PbS₆Si₂Sn (P312, No. 149) was studied in r2SCAN+rVV10 (remark: doubtful), where its electron band mass equals 0.62 m₀.
Within HISS, MnNi5 (Cmmm) (+1.12% shear strain between [100] and [010]) is found to have a theoretical bandgap energy of 0.0 eV.
BrCl₅Cs₂Ge (I4mm, No. 107) was studied in DFT-PBEsol, where its G_Hill equals 6.14 GPa, its Young's modulus (Voigt–Reuss–Hill average) equals 15.57 GPa, its C11 equals 20.75 GPa, its C12 equals 5.45 GPa and its C13 equals 7.94 GPa.
BGa₃NP₃ (Cm, No. 8) was studied in DFT-r2SCAN, where its average volume per atom equals 16 Å3/atom.
Bi₃HfHgLa (P2₁/m, No. 11) was studied in optB88-vdW, where its DOS within ~0.4 eV of E_F equals 0.405 states/eV per atom.
Within rMS-RPBEl, A15 IrTi₃ (Pm-3n, No. 223) is found to have a formation energy from the elements of -0.6 eV per atom.
Hf2Pd3Ag (P4mm) was studied in rev-vdW-DF2, where its average volume per atom equals 17 Å3/atom.
Within DFT-PBEsol, Pb2HfTiO6 (Cm) is found to have a polycrystalline longitudinal sound velocity of 4.585 km s⁻¹, a shear sound speed (polycrystalline) of 2.382 km s⁻¹ and an elastic-constant Debye temperature T_D of 329.5 K.
Within r2SCAN+SOC, ordered ZnS₀.₈Te₀.₂ (R3m, No. 160) is found to have an average volume per atom of 21 Å3/atom.
Within DFT-HSE06, Pd₃PtW₂ (Pmm2, No. 25) is found to have a DOS within ~0.2 eV of E_F of 0.412 states/eV per atom.
Within DFT-PBEsol, Pb2BeS3 (Immm) is found to have an average volume per atom of 21 Å3/atom.
Within DFT (LDA), BaS₃ (P-42₁m, No. 113) (+1% (001) biaxial strain) is found to have a strain energy per atom of 0.953 meV/atom and an average in-plane stress (tensile positive) of 0.896 GPa.
Within PET-MAD-S 1.6+D3(BJ) (machine-learned potential), wurtzite AsIn (+1.6% [0001] uniaxial strain, lateral dimensions fixed) is found to have a lowest optical-branch frequency at the BZ center (negative for an imaginary mode) of 49.81 1/cm.
RbMgAsBrCl5 (P1) was studied in DFT (LDA), where its formation energy from the elements equals -1.5 eV per atom.
Hf2Zr3TiN6 (P-62m) was studied in SevenNet-l3i5 (machine-learned potential), where its formation energy from the elements equals -1.7 eV per atom.
Within DFT-PBEsol, CScZr₃ (Pm-3m, No. 221) is found to have a formation energy from the elements of -0.3 eV per atom.
AsAuCsRb (Ama2, No. 40) was studied in DFT-r2SCAN, where its ρ equals 5.788 g/cm^3, its average nearest-neighbor distance equals 3.064 Å, its lattice parameter along the a axis equals 6.689 Å, its b-axis length equals 7.783 Å, its lattice parameter c equals 10.81 Å and its mean As–neighbor distance (2 nearest neighbors) equals 2.502 Å.
P₂Ru₂Y (I4/mmm, No. 139) was studied in WC, where its DOS within ~0.2 eV of E_F equals 0.386 states/eV per atom.
HfIr (P4/mmm, No. 123) was studied in DFT-HSE06, where its theoretical bandgap energy equals 0.0 eV.
Ca₂Ni₃Sn (R-3m, No. 166) was studied in SevenNet-l3i5 (machine-learned potential), where its C44 equals 29.69 GPa, its ν_H equals 0.325, its polycrystalline longitudinal sound velocity equals 4.615 km s⁻¹, its shear sound speed (polycrystalline) equals 2.353 km s⁻¹ and its elastic-constant Debye temperature T_D equals 300.0 K.
Within DFT-HSE06, BeZnSe2 (Pmc21) is found to have a theoretical lowest direct band-gap energy E_dir of 3.490 eV.
HfAlSe (P4/nmm) was studied in HISS, where its DOS within ~0.2 eV of E_F equals 0.235 states/eV per atom.
Within PBEsol+DMFT, Ag₂InNi (I4/mmm, No. 139) is found to have a theoretical bandgap energy of 0.0 eV.
ordered HgS₀.₂₅Se₀.₂₅Te₀.₅ (I-42m, No. 121) (-2.4% axial strain in the [110] direction) was studied in DFT-PBEsol, where its theoretical bandgap energy equals 0.0 eV.
Within DFT-r2SCAN, ordered Mg₀.₅Cd₀.₅Te (P-4m2, No. 115) (+1.5% (001) biaxial strain) is found to have an average volume per atom of 35 Å3/atom.
Ag₂InTa (P4mm, No. 99) was studied in DFT-r2SCAN, where its ρ_ph(300 K) in the ab plane equals 14.56 μΩ·cm, its phonon resistivity ρ_ph parallel to c at T = 300 K equals 22.42 μΩ·cm, its λ_ep equals 0.285 and its electronic mean free path at T = 300 K equals 9.709 nm.
ordered Sc₀.₂₅Ga₀.₂₅Al₀.₅N (Cmmm, No. 65) (-1.2% axial strain in the [100] direction) was studied in PBE0, where its theoretical bandgap energy equals 4.2 eV.
Within DFT (LDA), LiAlSe2 (I4/mcm) is found to have an average volume per atom of 20 Å3/atom.
LaPtRhY (Amm2, No. 38) was studied in AM05, where its DOS within ~0.2 eV of E_F equals 0.529 states/eV per atom and its mean Fermi velocity ⟨v_F⟩ equals 4.926 10⁵ m/s.
Within DFT-PBEsol, ordered AgGaS₀.₅Se₁.₅ (C2, No. 5) (+0.8% (001) biaxial strain) is found to have a theoretical bandgap energy of 0.4 eV.
Within DFT-r2SCAN, beta′-Cu₄Ti is found to have a lattice parameter along the a axis of 5.797 Å, a lattice parameter c of 3.665 Å, a ρ of 8.146 g/cm^3 and an average nearest-neighbor distance of 2.573 Å. As measured, it has a = 5.84, c = 3.62 Å (α, D1a, MoNi4 type).
F₂Fe₂OPb₂S₂ (I4/mmm, No. 139) was studied in DFT-PBEsol, where its bulk modulus K equals 77 GPa.